Calculated properties

1. reaction Ru(EtCp)(dmpd)* → Ru(cyclo[C(CH2CH3)CCHCHCH])(dmpd)* + H* on Ru(10-15) precovered with 5.9 NH per nm², 1.69 nm² cell, dmpd: 2,4-dimethylpentadienyl: rev-vdW-DF2 (remark: the layer rearranges into a higher form than its reference, and a lower one may exist; the search may have missed a lower arrangement of the layer) C-H distance in the transition state (breaking bond) 1.49 Å, magnitude of the transition state's imaginary frequency (rigid slab) 671 cm-1, net Bader charge on the adsorbate in the transition state -0.75 e, zero-point correction to the forward barrier -0.21 eV
2. a-HfO₂-coated a-In₃GaZn₂O₈, O atom (bonded to 1 Zn at 2.01 Å and 3 In at 2.15 to 2.27 Å; 1.5 Å from the defect's centre; 3.4 Å into the amorphous In3GaZn2O8 from the interface) at an O vacancy (charge 0; 4.0 Å into the amorphous In3GaZn2O8 from the interface) in a stack: r2SCAN ΔSCF on HSE06 geometries (remark: atoms' shifts narrowly missed their lab check; one small model of the interface; includes a wider rearrangement of the stack; atoms move off their sites; the defect has rebonded away from its first site) core-level O 1s binding-energy shift (relative to the same atom without the defect) 0.64 eV
3. amorphous Ga-Zn-O with Ga:Zn = 1:2, O atom (bonded to 4 Zn; 3.25 Å from the defect) at an O vacancy (charge 0; the missing O was bonded to 4 Zn; nearest metals Zn at 1.7 Å, Zn at 1.8 Å, Zn at 2.0 Å, Zn at 3.1 Å and Zn at 3.3 Å): r²SCAN (remark: not checked against measurements; a learned potential made the glass; with the core hole its sign may differ) initial-state O 1s binding-energy shift (relative to its element's mean in the defect-free film) -0.15 eV, initial-state O 1s binding-energy shift (relative to the same atom without the defect) 0.01 eV
4. α-AlF3(01-12) at its sixfold site, reaction Al(acac)2* + F* + Sn(acac)2(g) → Al(acac)3* + SnF(acac)(g) at a top Al atom (originally bonded to 6 F), 1.92 nm² cell: rev-vdW-DF2//r2SCAN+rVV10 (remark: not checked against measurements; a state may be metastable; crowded by its periodic images) reaction energy of the ligand's uptake 0.57 eV
5. amorphous In-Ga-O with In:Ga = 1:5, O atom (neighbours Ga at 1.80 Å (which has 4 O), Ga at 1.86 Å (5 O), In at 2.14 Å (4 O); 3.3 Å from the defect) at an O vacancy with one H 2.8 Å away (charge 0; as H on metal; the missing O was bonded to 1 In and 2 Ga; the metals nearest to the vacant site are Ga at 2.1 Å, In at 2.2 Å, Ga at 2.6 Å, In at 2.8 Å and Ga at 3.2 Å): HSE06 on r2SCAN geometries (remark: a learned potential made the glass; this form is never the stable one in HSE06) net s spin on the atom (in its PAW sphere) 0.013 electrons, net p spin on the atom (in its PAW sphere) 0.065 electrons
6. uncovered GaAs(110), band of the antisymmetric C-H stretch of CH3 bonded to N (the higher in wavenumber of 2 such; 2 modes per cell) at the reacting site after the step SiMe3(NMe2) → SiMe3* + NMe2*, 1.4 nm² cell: r2SCAN+rVV10 (remark: the product may have lower forms) mean length of the stretching bonds 1.095 Å, Cartesian force constant between the bond's two atoms (along the bond) 28.9 eV/Å²
7. zincblende ZnSe in F4̄3m, Se interstitial (Seᵢ), charge 0, atom: Se with 1 Se at 2.33 Å and 2 Zn at 2.37 to 2.47 Å, part of the defect: HSE06 ΔSCF on r2SCAN geometries (remark: such values missed their lab check, which had only other elements) core-level Se 3d binding-energy shift (relative to the perfect crystal) -0.20 eV
8. amorphous Si₃N₄ surface terminated with 4.3 NH₂ and 4.3 NH per nm², etch step (*N)2(*NH)SiF + HF(g) + HF(g) → (*N)2SiF2 + *NH2 + HF(g) (HF breaking the Si-N back bond (to *NH), with a second HF as the proton's relay), at the Si that starts bonded to F at 1.61, N at 1.70, N at 1.78 and N at 1.82 Å, whose 1.70 Å bond breaks, 1.16 nm² cell: rev-vdW-DF2//r2SCAN+rVV10 (remark: not checked against measurements; a proton is already shared or passed in the adsorbed state; one patch of a glass that a learned potential made; one site of one small amorphous model; the surface is metastable, as it has a lower form) co-adsorption energy of both molecules before reaction (negative if bound) -1.74 eV
9. pristine amorphous InGaZnO₄ surface, etch step CHF3(g) → CHF2 (on 1 O) + F (on 1 Ga), with the surface's O-Ga parted (CHF3 breaking its C-F bond), 1.16 nm² cell: HSE06-D3(BJ)//r2SCAN+rVV10 (remark: not checked against measurements; a lower path may exist; one patch of a glass that a learned potential made) activation barrier (from the adsorbed state) 2.18 eV, transition-state energy (relative to the separated reactants) 1.57 eV, reverse barrier 3.43 eV
10. monoclinic HfO2(001) between Ti3AlC(001) electrodes, added Al atom (bonded to 1 O at 1.82 Å, 1 C at 2.07 Å and 2 Al at 2.74 to 2.78 Å; in the electrode's outer plane) at Al on Ti's site (in the electrode's outer plane) in a stack: PBEsol ΔSCF on r2SCAN geometries (remark: atoms' shifts narrowly missed their lab check; one small model of the interface; the stack's own moments are left out) core-level Al 2p binding energy (from the Fermi level, calibrated to one measured line) 73.50 eV
11. reaction Ru(tmm)(CO)3* → Ru(CH2C(CH)CH2)(CO)3* + H* on Al-terminated RuAl(100) precovered with 22.3 Ru per nm², 1.61 nm² cell, tmm: trimethylenemethane: harmonic transition-state theory on RPBE//rev-vdW-DF2 (remark: the program warned about an electronic state; the search may have missed a lower arrangement of the layer; may be too fast, as any rise to the separated fragments isn't counted) log10 of the reaction probability per collision from the gas (300 °C) 0.0
12. reaction AlCl3* → AlCl2* + Cl* on Al-terminated γ-TiAl(110) precovered with 6.6 I per nm², 1.37 nm² cell: harmonic transition-state theory on r2SCAN+rVV10//rev-vdW-DF2 (remark: the same calculation in rev-vdW-DF2 missed its lab check on clean surfaces' barriers; the surface itself rearranges; the barrier may be far too high, as the path may not begin at the reactant's lowest pose; may include a further rebuilding of the surface; the slab's lower magnetic state isn't used; may be too fast, as any rise to the separated fragments isn't counted) log10 of the forward rate constant in s⁻¹ (200 °C) 1.8, log10 of the forward rate constant in s⁻¹ (300 °C) 3.5, log10 of the forward rate constant in s⁻¹ (400 °C) 4.7
13. amorphous Ga-Zn-O with Ga:Zn = 2:1, Ga atom (bonded to 4 O; 3.85 Å from the defect) at an O vacancy holding one H (charge -1; as H on metal; the missing O was bonded to 2 Ga and 1 Zn; nearest metals Ga at 1.6 Å, Zn at 1.8 Å, Ga at 3.1 Å, Zn at 3.4 Å and Ga at 3.5 Å): r²SCAN (remark: such values missed their lab check; a learned potential made the glass; metals trap two of the electrons) quadrupole coupling C_Q of ⁷¹Ga -17.2 MHz, field-gradient asymmetry η 0.15
14. vanadium nitride V₂N in P3̄1m, Cd diffusion via vacancies, on V's site, paired with a vacancy of V: r²SCAN (remark: not checked against measurements) solute-vacancy binding energy (positive if they attract) 0.63 eV
15. gas-phase dissociative electron attachment e⁻ + HfCl3(OEt) → HfCl2(OEt) + Cl⁻: CCSD(T)//ωB97X-D3(BJ) (remark: not checked against measurements) thermochemical threshold energy at 0 K 1.75 eV
16. Au in Fm3̄m, Ag on a lattice site (Ag(Au)): r²SCAN (remark: not checked against measurements) solution energy (against bulk Ag) -0.23 eV
17. Si on C's site near the interface of nitrided SiO2 on the polar faces of 4H-SiC, 3.1 Å into the 4H-SiC from interface 2, the C face, (000-1), of 4H-SiC against nitrided SiO2, at a site bonded to 4 Si: HSE06 (remark: one site in one model; shallow levels aren't counted; includes a wider rearrangement of the stack) stable charge with the Fermi level at the VBM of 4H-SiC 4 e, stable charge with the Fermi level at the CBM of 4H-SiC -2 e
18. amorphous SiBCN (hydrogen content 8 at.%, cell composition Si₂₈B₂₄N₅₄C₈H₁₀), one Xe atom: PBE0-D3(BJ) on r2SCAN+rVV10 geometries (remark: not checked against measurements; the glass is a bond-switching model; in some cells counted from a lower form of the glass, or what the saddle joins is unconfirmed, or a structure isn't fully relaxed, or the barrier is only a lower bound for its path, or one of the path's saddles is unconfirmed, so the barrier may be too low) barrier to diffusion (highest point of the easiest path through the glass, relative to the lowest site, median over 5 cells) 3.31 eV
19. Si dangling bond (backed by one Ge, one O and one Si) with added NH2 near the interface of HfO2/SiO2 on Si0.5Ge0.5(001) strained to Si, 0.6 Å into the Si0.5Ge0.5 from interface 1, the upper (001) face of Si0.5Ge0.5 against SiO2: HSE06 (remark: one site in one model; the site was built around H, so may be tight; a lower structure may be missing; not checked against measurements) passivation reaction energy (negative if exothermic) exchanging atoms with N2 molecules and H2 molecules (Fermi level at mid-gap of Si0.5Ge0.5) -2.40 eV, passivation reaction energy (negative if exothermic) from NH3, releasing 1/2 H2 (Fermi level at mid-gap of Si0.5Ge0.5) -1.29 eV
20. a 6-layer stack of BN in Ab Bc Ca Ab Ca Bc stacking, sites lettered from the bottom, anions in capitals: r2SCAN+rVV10 (remark: not checked against measurements) share of the conduction band minimum on layer 5 from the bottom 14 %, share of the conduction band minimum on layer 6 from the bottom 4 %
21. bilayer of α-In2Se3-type Al2Se3 (fourfold side down) on α-In2Se3-type Al2Se3 (fourfold side up) in AcBbA BaAcB stacking, sites lettered from the bottom, anions in capitals: rev-vdW-DF2 (remark: not checked against measurements) interlayer shear mode of rigid layers 12.5 cm-1, interlayer breathing mode of rigid layers 26.3 cm-1
22. gaseous Ir(acac)(C2H4), name: (acetylacetonato)(ethylene)iridium: G0W0@ωB97X-D3(BJ)//ωB97X-D3(BJ) (remark: not checked against measurements) binding energy of occupied level 25 (counted from the highest, with levels of like energy grouped) 22.8 eV, binding energy of occupied level 26 (counted from the highest, with levels of like energy grouped) 23.9 eV, binding energy of occupied level 27 (counted from the highest, with levels of like energy grouped) 24.9 eV, binding energy of occupied level 28 (counted from the highest, with levels of like energy grouped) 31.8 eV
23. c-Si, Au–Cr complex (Au(Si)–Crᵢ), net spin 2 μB at charge +1 and 3 μB at charge 0: HSE06 (remark: may be a broken-symmetry spin state; such values missed their lab check) relaxation energy (charge +1, from the geometry of charge 0) 0.08 eV, Huang Rhys factor (charge +1, from the geometry of charge 0) 2.8, effective phonon energy (charge +1, along the +1/0 configuration coordinate) 28 meV, relaxation energy (charge 0, from the geometry of charge +1) 0.08 eV, Huang Rhys factor (charge 0, from the geometry of charge +1) 2.9, effective phonon energy (charge 0, along the +1/0 configuration coordinate) 28 meV
24. water-induced Si–Si bond scission in the SiH(SiH₃)₂-SiH₃ cluster model of silicon in aqueous solution, 2 further explicit waters, in pure water, direct path with no adduct: B3LYP-D4/C-PCM (remark: this method missed its lab check) Gibbs energy rise at 25 °C (between the two points that set ωB97M-V's barrier) 166.1 kJ/mol
25. Al in Fm3̄m, Ir randomly substituted for Al, 12.0 per 100 lattice sites: LDA on PBEsol geometries density of states at the Fermi level 0.35 states/(eV atom)
26. amorphous Ga-Zn-O with Ga:Zn = 1:1, Ga atom (neighbours O at 1.80, 1.80, 1.87 and 1.88 Å; nearest metal Zn at 2.73 Å; 3.31 Å from the defect) at interstitial H (charge +1; as a hydroxyl; nearest metals Zn at 2.4 Å, Zn at 2.4 Å, Zn at 2.6 Å, Ga at 2.7 Å and Zn at 2.7 Å): LAK on r2SCAN geometries (remark: such values missed their lab check; a learned potential made the glass; includes a lasting rearrangement of the glass) quadrupole coupling C_Q of ⁷¹Ga -20.4 MHz, field-gradient asymmetry η 0.22
27. wurtzite AlN, Ti–H complex (Ti(Al)–Hᵢ), net spin 1 μB at charge +1 and 0 μB at charge 0, in a metastable form at charge +1: r²SCAN (remark: one charge is never the lowest (negative U); this method missed its lab check) transition level above valence band (+1/0) 0.80 eV, transition level below conduction band (+1/0) 4.11 eV
28. cubic Y2O3 in Ia-3, Al on Y's site next to F on O's site, charge -1, C1 symmetry, atom: the defect's Al, with 3 O and 3 Y as neighbours: r²SCAN (remark: the structure may be metastable in r2SCAN) single-atom (Einstein) wavenumber (stiffest axis, with all other atoms held) 452 cm-1, single-atom (Einstein) wavenumber (middle axis, with all other atoms held) 437 cm-1, single-atom (Einstein) wavenumber (softest axis, with all other atoms held) 351 cm-1
29. amorphous In-Ga-Zn oxide (In:Ga:Zn = 2:1:2), Zn atom (bonded to 5 O; 2.84 Å from the defect) at an O vacancy (charge 0; the missing O was bonded to 2 Ga and 1 Zn; nearest metals Ga at 1.3 Å, Zn at 1.9 Å, Ga at 2.7 Å, Zn at 2.8 Å and In at 3.4 Å): r²SCAN (remark: not checked against measurements; a learned potential made the glass; includes a lasting rearrangement of the glass; with the core hole its sign may differ) initial-state Zn 1s binding-energy shift (relative to its element's mean in the defect-free film) -0.53 eV, initial-state Zn 1s binding-energy shift (relative to the same atom without the defect) 0.00 eV
30. Ge₄Se₃S in P1̄, H at the S position (H(S)), an ordered alloy: r2SCAN+rVV10 with HSE06 band edges (remark: this method missed its lab check on levels) zero phonon line (electron capture at charge 0) 0.81 eV, relaxation energy (electron capture at charge 0) 0.30 eV, mean phonon energy (electron capture at charge 0) 18 meV, lower bound on the Huang Rhys factor (electron capture at charge 0) 16.7, classical barrier to nonradiative capture (electron capture at charge 0) 0.21 eV, emission width at 300 K (electron capture at charge 0) 0.30 eV
31. wurtzite BeO in P6₃mc, Au at the Be position (Au(Be)), in the growth that favours it most, with chemical potentials relative to the elements of 0 eV for Au and -4.85 eV for Be: r2SCAN with HSE06 band edges (remark: not converged with the cell's size; an unsure finite-size correction; not checked against measurements) formation energy with Fermi level at valence band top (charge +3) 2.90 eV, formation energy with Fermi level at valence band top (charge +2) 2.39 eV, formation energy with Fermi level at valence band top (charge -3) 25.74 eV
32. amorphous In-Ga-Zn oxide (In:Ga:Zn = 1:1:4), Zn atom (bonded to 4 O at 1.93 to 2.02 Å), defect-free, quenched sample 6: LAK on r2SCAN geometries (remark: such values missed their lab check; a learned potential made the glass) quadrupole coupling C_Q of ⁶⁷Zn 12.0 MHz